Simulation summary

Calculations on a neutral aluminum vacancy (V_Al) (site 6 of 6) in Ta2NbWAl12 in Pmmm (simulation box of 32 atoms) with DFT-PBEsol yield a mean outward relaxation of the nearest neighbours around the defect of -0.063 Å and a maximum change in position of a host atom of 0.138 Å.
Calculations on neutral antisite bromine on the iodine sublattice (Br_I) (next to 3 Sn) in PbSnBr2I2 in R3m (24-atom cell, chemical potentials of the pure elements) with MACE-MPA-0 (machine-learned potential) (remark: doubtful: it includes the strain energy of another functional's geometry) yield an E_form of -0.45 eV.